(110) ScZr4Ru5 surface [P4/mmm], 9.1 Å slab by vdW-DF-cx → electronic DOS in a window of about ±0.2 eV centered on the Fermi energy 0.890 states/eV per atom
(110) Co2ZnGe surface [P4/mmm], 4.0 Å slab by v2-sregTM → electronic DOS in a window of about ±0.2 eV centered on the Fermi energy 0.777 states/eV per atom, spin polarization ratio near the Fermi energy -27.30 %, largest atomic spin magnetic moment 1.331 μ_B